Calculated properties

r²SCAN+rVV10 gives a free-standing (100) film of 6 cation layers cut from polar orthorhombic (Pca21) HfO2 (polar axis c, with 1 × (3 O replaced by 2 N) on each face per 25 Å² cell) (remark: not checked against measurements) a projection of the mid-slab polar displacement onto its bulk direction, normalized by the bulk magnitude of 83 % and an in-plane polar displacement of cations relative to anions at the film centre (magnitude) of 0.242 Å.